At the r²SCAN level, ZnAuNiSc (F-43m, #216) shows a colour CIELAB (L*) of 78, a colour CIELAB (a*) of 0.00, a colour CIELAB (b*) of 10 and a colour CIELAB (C*) of 10. At the r2SCAN+rVV10 level, Ga2Te2S (Cc, #9) shows a mean Bader basin volume (Ga) of 16.0 Å³, a mean Bader basin volume (Te) of 41.2 Å³ and a mean Bader basin volume (S) of 29.1 Å³.